Computed values

isolated neutral Ne–K atom pair, lowest-energy electronic solution found, classical scattering integral over the repulsive part of the pair potential, K impact on Ne at rest, energy as E_lab
functional: scalar-relativistic r2SCAN
remark: not checked against measurements
nuclear stopping cross section per target atom at a projectile energy of 294 eV: 344 eV Å²
nuclear stopping cross section per target atom at a projectile energy of 881 eV: 545 eV Å²
nuclear stopping cross section per target atom at a projectile energy of 2938 eV: 847 eV Å²
nuclear stopping cross section per target atom at a projectile energy of 8813 eV: 1020 eV Å²

isolated neutral Ne–V atom pair, lowest-energy electronic solution found, classical scattering integral over the repulsive part of the pair potential, V impact on Ne at rest, energy as E_lab
functional: scalar-relativistic r2SCAN
remark: not checked against measurements
nuclear stopping cross section per target atom at a projectile energy of 352 eV: 368 eV Å²
nuclear stopping cross section per target atom at a projectile energy of 1057 eV: 587 eV Å²
nuclear stopping cross section per target atom at a projectile energy of 3524 eV: 938 eV Å²
nuclear stopping cross section per target atom at a projectile energy of 10573 eV: 1220 eV Å²

an isolated pair of neutral Ba and Pt atoms, lowest electronic state found, classical scattering by the repulsive part of the potential, Ba striking Pt at rest, by laboratory energy
functional: scalar-relativistic r2SCAN
remark: not checked against measurements
nuclear stopping cross section per target atom at a projectile energy of 170 eV: 463 eV Å²
nuclear stopping cross section per target atom at a projectile energy of 511 eV: 946 eV Å²
nuclear stopping cross section per target atom at a projectile energy of 1704 eV: 1880 eV Å²
nuclear stopping cross section per target atom at a projectile energy of 5112 eV: 3170 eV Å²

isolated neutral P–V atom pair, lowest-energy electronic solution found, classical scattering integral over the repulsive part of the pair potential, P impact on V at rest, energy as E_lab
functional: scalar-relativistic r2SCAN
remark: not checked against measurements
nuclear stopping cross section per target atom at a projectile energy of 161 eV: 233 eV Å²
nuclear stopping cross section per target atom at a projectile energy of 482 eV: 421 eV Å²
nuclear stopping cross section per target atom at a projectile energy of 1608 eV: 648 eV Å²
nuclear stopping cross section per target atom at a projectile energy of 4824 eV: 866 eV Å²

isolated neutral K–V atom pair, lowest-energy electronic solution found, classical scattering integral over the repulsive part of the pair potential, K impact on V at rest, energy as E_lab
functional: scalar-relativistic r2SCAN
remark: not checked against measurements
nuclear stopping cross section per target atom at a projectile energy of 177 eV: 290 eV Å²
nuclear stopping cross section per target atom at a projectile energy of 530 eV: 498 eV Å²
nuclear stopping cross section per target atom at a projectile energy of 1768 eV: 830 eV Å²
nuclear stopping cross section per target atom at a projectile energy of 5303 eV: 1150 eV Å²

isolated neutral Cr–Pd atom pair, lowest-energy electronic solution found, classical scattering integral over the repulsive part of the pair potential, Pd impact on Cr at rest, energy as E_lab
functional: scalar-relativistic r2SCAN
remark: not checked against measurements
nuclear stopping cross section per target atom at a projectile energy of 305 eV: 514 eV Å²
nuclear stopping cross section per target atom at a projectile energy of 914 eV: 979 eV Å²
nuclear stopping cross section per target atom at a projectile energy of 3047 eV: 1840 eV Å²
nuclear stopping cross section per target atom at a projectile energy of 9140 eV: 2920 eV Å²

isolated neutral H–Mo atom pair, lowest-energy electronic solution found, classical scattering integral over the repulsive part of the pair potential, Mo impact on H at rest, energy as E_lab
functional: scalar-relativistic r2SCAN
remark: not checked against measurements
nuclear stopping cross section per target atom at a projectile energy of 9619 eV: 216 eV Å²
nuclear stopping cross section per target atom at a projectile energy of 28857 eV: 304 eV Å²
nuclear stopping cross section per target atom at a projectile energy of 96188 eV: 341 eV Å²
nuclear stopping cross section per target atom at a projectile energy of 288565 eV: 323 eV Å²

isolated neutral Zr–Cd atom pair, lowest-energy electronic solution found, classical scattering integral over the repulsive part of the pair potential, Cd impact on Zr at rest, energy as E_lab
functional: scalar-relativistic r2SCAN
remark: not checked against measurements
nuclear stopping cross section per target atom at a projectile energy of 223 eV: 558 eV Å²
nuclear stopping cross section per target atom at a projectile energy of 670 eV: 1050 eV Å²
nuclear stopping cross section per target atom at a projectile energy of 2232 eV: 2000 eV Å²
nuclear stopping cross section per target atom at a projectile energy of 6697 eV: 3210 eV Å²

isolated neutral Se–Sn atom pair, lowest-energy electronic solution found, classical scattering integral over the repulsive part of the pair potential, Se impact on Sn at rest, energy as E_lab
functional: scalar-relativistic r2SCAN
remark: not checked against measurements
nuclear stopping cross section per target atom at a projectile energy of 167 eV: 381 eV Å²
nuclear stopping cross section per target atom at a projectile energy of 500 eV: 730 eV Å²
nuclear stopping cross section per target atom at a projectile energy of 1665 eV: 1370 eV Å²
nuclear stopping cross section per target atom at a projectile energy of 4996 eV: 2140 eV Å²

isolated neutral Mo–Cd atom pair, lowest-energy electronic solution found, classical scattering integral over the repulsive part of the pair potential, Mo impact on Cd at rest, energy as E_lab
functional: scalar-relativistic r2SCAN
remark: not checked against measurements
nuclear stopping cross section per target atom at a projectile energy of 185 eV: 473 eV Å²
nuclear stopping cross section per target atom at a projectile energy of 556 eV: 885 eV Å²
nuclear stopping cross section per target atom at a projectile energy of 1854 eV: 1690 eV Å²
nuclear stopping cross section per target atom at a projectile energy of 5561 eV: 2750 eV Å²

an isolated pair of neutral K and Ni atoms, lowest electronic state found, classical scattering by the repulsive part of the potential, Ni striking K at rest, by laboratory energy
functional: scalar-relativistic r2SCAN
remark: not checked against measurements
nuclear stopping cross section per target atom at a projectile energy of 250 eV: 363 eV Å²
nuclear stopping cross section per target atom at a projectile energy of 750 eV: 657 eV Å²
nuclear stopping cross section per target atom at a projectile energy of 2501 eV: 1180 eV Å²
nuclear stopping cross section per target atom at a projectile energy of 7504 eV: 1730 eV Å²

an isolated pair of neutral Ti and Bi atoms, lowest electronic state found, classical scattering by the repulsive part of the potential, Ti striking Bi at rest, by laboratory energy
functional: scalar-relativistic r2SCAN
remark: not checked against measurements
nuclear stopping cross section per target atom at a projectile energy of 123 eV: 189 eV Å²
nuclear stopping cross section per target atom at a projectile energy of 369 eV: 347 eV Å²
nuclear stopping cross section per target atom at a projectile energy of 1229 eV: 617 eV Å²
nuclear stopping cross section per target atom at a projectile energy of 3687 eV: 981 eV Å²

isolated neutral Sr–Pt atom pair, lowest-energy electronic solution found, classical scattering integral over the repulsive part of the pair potential, Sr impact on Pt at rest, energy as E_lab
functional: scalar-relativistic r2SCAN
remark: not checked against measurements
nuclear stopping cross section per target atom at a projectile energy of 145 eV: 308 eV Å²
nuclear stopping cross section per target atom at a projectile energy of 435 eV: 616 eV Å²
nuclear stopping cross section per target atom at a projectile energy of 1449 eV: 1200 eV Å²
nuclear stopping cross section per target atom at a projectile energy of 4347 eV: 1980 eV Å²

isolated neutral Sc–Cu atom pair, lowest-energy electronic solution found, classical scattering integral over the repulsive part of the pair potential, Cu impact on Sc at rest, energy as E_lab
functional: scalar-relativistic r2SCAN
remark: not checked against measurements
nuclear stopping cross section per target atom at a projectile energy of 241 eV: 372 eV Å²
nuclear stopping cross section per target atom at a projectile energy of 724 eV: 671 eV Å²
nuclear stopping cross section per target atom at a projectile energy of 2414 eV: 1190 eV Å²
nuclear stopping cross section per target atom at a projectile energy of 7241 eV: 1820 eV Å²

isolated neutral Ti–Te atom pair, lowest-energy electronic solution found, classical scattering integral over the repulsive part of the pair potential, Te impact on Ti at rest, energy as E_lab
functional: scalar-relativistic r2SCAN
remark: not checked against measurements
nuclear stopping cross section per target atom at a projectile energy of 367 eV: 691 eV Å²
nuclear stopping cross section per target atom at a projectile energy of 1100 eV: 1260 eV Å²
nuclear stopping cross section per target atom at a projectile energy of 3666 eV: 2130 eV Å²
nuclear stopping cross section per target atom at a projectile energy of 10997 eV: 3270 eV Å²

isolated neutral Al–Ru atom pair, lowest-energy electronic solution found, classical scattering integral over the repulsive part of the pair potential, Ru impact on Al at rest, energy as E_lab
functional: scalar-relativistic r2SCAN
remark: not checked against measurements
nuclear stopping cross section per target atom at a projectile energy of 475 eV: 566 eV Å²
nuclear stopping cross section per target atom at a projectile energy of 1424 eV: 1030 eV Å²
nuclear stopping cross section per target atom at a projectile energy of 4746 eV: 1690 eV Å²
nuclear stopping cross section per target atom at a projectile energy of 14238 eV: 2430 eV Å²

isolated neutral N–Ru atom pair, lowest-energy electronic solution found, classical scattering integral over the repulsive part of the pair potential, N impact on Ru at rest, energy as E_lab
functional: scalar-relativistic r2SCAN
remark: not checked against measurements
nuclear stopping cross section per target atom at a projectile energy of 114 eV: 57.1 eV Å²
nuclear stopping cross section per target atom at a projectile energy of 342 eV: 109 eV Å²
nuclear stopping cross section per target atom at a projectile energy of 1139 eV: 183 eV Å²
nuclear stopping cross section per target atom at a projectile energy of 3416 eV: 245 eV Å²

isolated neutral Cu–Sr atom pair, lowest-energy electronic solution found, classical scattering integral over the repulsive part of the pair potential, Cu impact on Sr at rest, energy as E_lab
functional: scalar-relativistic r2SCAN
remark: not checked against measurements
nuclear stopping cross section per target atom at a projectile energy of 173 eV: 323 eV Å²
nuclear stopping cross section per target atom at a projectile energy of 518 eV: 607 eV Å²
nuclear stopping cross section per target atom at a projectile energy of 1725 eV: 1150 eV Å²
nuclear stopping cross section per target atom at a projectile energy of 5176 eV: 1810 eV Å²

isolated neutral Cl–Au atom pair, lowest-energy electronic solution found, classical scattering integral over the repulsive part of the pair potential, Cl impact on Au at rest, energy as E_lab
functional: scalar-relativistic r2SCAN
remark: not checked against measurements
nuclear stopping cross section per target atom at a projectile energy of 118 eV: 127 eV Å²
nuclear stopping cross section per target atom at a projectile energy of 354 eV: 242 eV Å²
nuclear stopping cross section per target atom at a projectile energy of 1180 eV: 444 eV Å²
nuclear stopping cross section per target atom at a projectile energy of 3540 eV: 684 eV Å²

isolated neutral Ni–Sb atom pair, lowest-energy electronic solution found, classical scattering integral over the repulsive part of the pair potential, Sb impact on Ni at rest, energy as E_lab
functional: scalar-relativistic r2SCAN
remark: not checked against measurements
nuclear stopping cross section per target atom at a projectile energy of 307 eV: 582 eV Å²
nuclear stopping cross section per target atom at a projectile energy of 922 eV: 1130 eV Å²
nuclear stopping cross section per target atom at a projectile energy of 3075 eV: 2040 eV Å²
nuclear stopping cross section per target atom at a projectile energy of 9224 eV: 3260 eV Å²

isolated neutral I–Re atom pair, lowest-energy electronic solution found, classical scattering integral over the repulsive part of the pair potential, Re impact on I at rest, energy as E_lab
functional: scalar-relativistic r2SCAN
remark: not checked against measurements
nuclear stopping cross section per target atom at a projectile energy of 247 eV: 694 eV Å²
nuclear stopping cross section per target atom at a projectile energy of 740 eV: 1350 eV Å²
nuclear stopping cross section per target atom at a projectile energy of 2467 eV: 2570 eV Å²
nuclear stopping cross section per target atom at a projectile energy of 7402 eV: 4330 eV Å²

isolated neutral Mg–Ni atom pair, lowest-energy electronic solution found, classical scattering integral over the repulsive part of the pair potential, Mg impact on Ni at rest, energy as E_lab
functional: scalar-relativistic r2SCAN
remark: not checked against measurements
nuclear stopping cross section per target atom at a projectile energy of 141 eV: 162 eV Å²
nuclear stopping cross section per target atom at a projectile energy of 424 eV: 288 eV Å²
nuclear stopping cross section per target atom at a projectile energy of 1414 eV: 457 eV Å²
nuclear stopping cross section per target atom at a projectile energy of 4242 eV: 630 eV Å²

isolated neutral Ge–Ag atom pair, lowest-energy electronic solution found, classical scattering integral over the repulsive part of the pair potential, Ge impact on Ag at rest, energy as E_lab
functional: scalar-relativistic r2SCAN
remark: not checked against measurements
nuclear stopping cross section per target atom at a projectile energy of 167 eV: 354 eV Å²
nuclear stopping cross section per target atom at a projectile energy of 502 eV: 692 eV Å²
nuclear stopping cross section per target atom at a projectile energy of 1673 eV: 1260 eV Å²
nuclear stopping cross section per target atom at a projectile energy of 5020 eV: 2000 eV Å²

isolated neutral Au–Bi atom pair, lowest-energy electronic solution found, classical scattering integral over the repulsive part of the pair potential, Au impact on Bi at rest, energy as E_lab
functional: scalar-relativistic r2SCAN
remark: not checked against measurements
nuclear stopping cross section per target atom at a projectile energy of 194 eV: 605 eV Å²
nuclear stopping cross section per target atom at a projectile energy of 583 eV: 1220 eV Å²
nuclear stopping cross section per target atom at a projectile energy of 1943 eV: 2400 eV Å²
nuclear stopping cross section per target atom at a projectile energy of 5828 eV: 4150 eV Å²